Simulation summary

Cd substituting for Hg in Ag2HgSnSe4 [Pmn21] (1 in 4) was studied in HSE06 hybrid DFT (remark: doubtful: it includes the strain energy of another functional's geometry), where its energy of substitution equals -0.91 eV. Ti3W4 [R-3m] was studied in r2SCAN+SOC, where its calculated VBM–CBM gap equals 0.00 eV. The (110) surface of RhAuGa3 [C2/m] (13.1 Å film) was studied in HISS (remark: doubtful: it includes the strain energy of another functional's geometry), where its surface energy γ equals 0.91 J m-2. ordered Ba0.5Sr0.5BiO3 [Cm] was studied in SCAN+rVV10 (remark: doubtful: it includes the strain energy of another functional's geometry), where its mixing energy relative to BaBiO3 and SrBiO3 in the C2/m structure equals 4.924 meV/atom. ZnSe [P42/mnm] was studied in r2SCAN meta-GGA, where its a equals 6.890 Å and its c-axis lattice parameter equals 4.029 Å. ordered Ge0.5Si2.5C [P3m1] was studied in WC, where its DOS near EF (about ±0.2 eV) equals 0.207 states/eV per atom. Within optB88-vdW, I substituting for Te in Pd2Te3 [R-3c] (1 in 18) (remark: doubtful: it includes the strain energy of another functional's geometry) is found to have an energy of substitution of -0.18 eV. The neutral point defect W_Nb in Nb2W3Mo2 [R-3m] (supercell of 28 atoms) was studied in GGA-PBEsol, where its DOS near EF (about ±0.4 eV) equals 0.459 states/eV per atom. The (101) surface of Rb2TeCl6 [I4/m] (11.8 Å film) was studied in r2SCAN meta-GGA, where its surface energy γ equals 0.08 J m-2. The point defect Au_Pt (site 3 of 3) in Sr2CaPt4Ga3 [C222] (1/12 substitution) was studied in r2SCAN meta-GGA, where its energy of substitution equals 0.50 eV. The (001) surface of Sr2Pb [Pnma] (10.1 Å film) was studied in GGA-PBEsol (remark: doubtful: the gap is so narrow that the bands may be crossed or inverted), where its calculated min. direct gap equals 0.202 eV. Within HSE06 hybrid DFT, the point defect Ag_Pd in potassium hexafluoropalladate(IV) [P-3m1] (1/6 substitution) (remark: doubtful: it includes the strain energy of another functional's geometry) is found to have an energy of substitution of 3.81 eV. KNa2H3Cl6 [C2/m] was studied in r2SCAN meta-GGA, where its mixing energy relative to KHCl2 and NaHCl2 in the R-3m structure equals 3.860 meV/atom. Within DFT-LDA, a 2D sheet of CaTlBr3 [P2_1/m] (thickness 1 layer) is found to have an E_vac − E_CBM of 2.94 eV. Within PBEsol+D3(BJ), a neutral P vacancy (site 1 of 4) in Al4P3As [Amm2] (32-atom cell) (remark: doubtful: the moment doesn't fit the electron count, so bands are partly filled on this k-mesh) is found to have a net spin magnetisation per cell of 0.539 μ_B and a maximum site-projected spin moment of 0.046 μ_B. ordered Ta0.5Nb0.5P [C2] was studied in r2SCAN meta-GGA, where its calculated occupied-unoccupied gap equals 0.000 eV. Within HSE06 hybrid DFT, Cr substituting for Ge in A15 V3Ge [Pm-3n] (1 in 8) is found to have an energy of substitution of 2.59 eV. Within PET-MAD-S 1.6 (machine-learned potential), ordered Cd0.6Hg0.2Zn0.2S [R3m] is found to have a GH of 16.11 GPa, an E_VRH of 44.38 GPa, a second-order elastic constant C11 of 84.13 GPa, a second-order elastic constant C12 of 47.00 GPa, a second-order elastic constant C13 of 45.39 GPa and a second-order elastic constant C33 of 100.6 GPa. Within GGA-PBEsol, a 2D sheet of Hf2VS4Te2 is found to have a DOS near EF (about ±0.4 eV) of 0.437 states/eV per atom, a degree of spin polarisation around EF of 58.33 % and a maximum site-projected spin moment of 1.302 μ_B. Within GGA-PBEsol, Na3LuAs2 [C2/m] is found to have a V/N of 21.5 Å3/atom. Within HSE06 hybrid DFT, the neutral point defect Ga_Sb in Hf3Ti7Ga3Sb3 [P-62m] (supercell of 32 atoms) is found to have a DOS near EF (about ±0.4 eV) of 0.448 states/eV per atom. The point defect Sb_Te in ordered SnS0.5Te0.5 [Pmc2_1] (1/8 substitution) was studied in r2SCAN meta-GGA, where its a equals 4.149 Å, its b equals 4.824 Å, its c-axis lattice parameter equals 11.90 Å, its average bond length at the dopant site (6 nearest neighbors) equals 3.110 Å and its volume change per atom equals -0.721 %. MgZn2S3 [Imm2] was studied in HSE06 hybrid DFT, where its calculated VBM–CBM gap equals 3.65 eV. Within HSE06 hybrid DFT, the neutral point defect V_O (site 8 of 10) in ordered Ta1.5Nb0.5O5 [P1] (supercell of 28 atoms) is found to have a calculated largest energy gap near the Fermi level of 2.707 eV and a calculated occupied-unoccupied gap of 1.241 eV. The (10-10) surface of Ru4Rh [P-3m1] (thickness t = 9.3 Å) was studied in GGA-PBEsol, where its work function equals 4.93 eV. Within r2SCAN meta-GGA, Mo substituting for Ta in Ba2TiTaO6 [Fm-3m] (1 in 4) is found to have a DOS near EF (about ±0.4 eV) of 0.164 states/eV per atom and a maximum site-projected spin moment of 1.597 μ_B. Within WC, the neutral point defect Te_i in Ge6SSe4Te [P1] (24-atom supercell, elemental reference states) (remark: doubtful: it includes the strain energy of another functional's geometry) is found to have an energy of formation of 2.57 eV. Within r2SCAN+D3(BJ)-ATM, the (111) surface of Sc6Sn2N [Fm-3m] (thickness t = 20.5 Å) is found to have a DOS near EF (about ±0.2 eV) of 1.120 states/eV per atom. Within r2SCAN+SOC, the (11-20) surface of TiPd4Al3 [R-3m] (thickness t = 10.9 Å) is found to have a DOS near EF (about ±0.2 eV) of 0.566 states/eV per atom. Within r2SCAN meta-GGA, the (11-20) surface of InAsF6 [R-3] (thickness t = 15.2 Å) is found to have a surface energy γ of 0.09 J m-2. Within GGA-PBEsol, MgYAl [P-62m] is found to have a formation enthalpy of -0.33 eV per atom. ordered Na0.5Li0.5B6C [Pm] was studied in PET-MAD-S 1.6 (machine-learned potential), where its compression modulus equals 175 GPa.